{"compound": "Ni8Sb(100) surface", "space_group": "#139", "system": "11.3 Å film", "method": "GAM", "density of states within about 0.2 eV of the Fermi level [states/eV per atom]": 1.574, "spin polarisation near the Fermi level [%]": -68.97, "largest spin moment on one atom [μB]": 0.668}
{"compound": "Rb2AlGaSe3S", "space_group": "P1", "method": "PET-MAD-S 1.6 (machine-learned potential)", "shear modulus (Hill average) [GPa]": 8.55, "Young's modulus (Hill average) [GPa]": 21.77, "highest zone-centre vibration of the computed cell [cm⁻¹]": 441.9, "energy of mixing from Rb2Al2Se3S and Rb2Ga2Se3S in the P1 structure [meV/atom]": 0.391, "Poisson's ratio (Hill average)": 0.274, "longitudinal speed of sound in a polycrystal [km/s]": 2.773}